Computed values

Calculations on ordered CdGeAs₁.₅P₀.₅ in C2 with HISS yield an average volume per atom of 24 A^3/atom.
With r2SCAN+SOC, we obtain for Ti₄Hf₂CN₃ in C2 a N(E) within ~0.4 eV of EF of 0.360 states/eV per atom and a mixing energy relative to HfTi₂N₂ and HfTi₂C₂ in the Immm structure of -22.04 meV/atom.
Calculations on Pd₂PtTi in P4/mmm with PBEsol yield an elastic-constant Debye temperature TD of 402.1 K.
Calculations on ordered Si₀.₇₅Ge₀.₂₅O₂ in P1 with HSE06 (remark: doubtful: it includes the strain energy of another functional's geometry) yield a mixing energy relative to GeO₂ and SiO₂ in the C2 structure of 5.724 meV/atom.
Calculations on TiYS in P4/nmm with r2SCAN yield an enthalpy of formation of -1.4 eV per atom.
Calculations on Ga2AlInP4 in Amm2 with PBEsol yield a calculated min. direct gap of 1.309 eV.
Calculations on AlTlZnSeTe₃ in P1 with HSE12 yield a calculated energy gap of 1.3 eV.
Calculations on AgSbF₆ (silver(I) hexafluoroantimonate) in R3̄ (P = 12 GPa) with PET-MAD-S 1.6 (machine-learned potential) (remark: without LO-TO splitting) yield a highest optical phonon frequency at Γ of 678 cm-1.